crystal & case & theory & remark & log10[uptake rate on W(110) / uptake rate on SiO$_2$] at 150 °C \\
\hline
bare W(110) surface relative to amorphous SiO$_2$ with 4.1 OH nm⁻² & initial uptake of tricarbonyl(trimethylenemethane)ruthenium after the inhibitor (dimethylamino)trimethylsilane (100 Pa; a layer with a one-molecule gap in each cell wherever it stays), precursor at 10 Pa & transition-state theory on rev-vdW-DF2//r2SCAN+rVV10 (no better than guessing on published processes) & this method missed its lab check on sticking probabilities; first steps on ideal surfaces, not a film's selectivity; one patch of a glass that a learned potential made; the reference surface relaxed to a lower form; the slab has a lower form; this approach missed its lab check on selectivity; uptake on SiO2 is rough; uptake on W(110) may be too high & 20.2 \\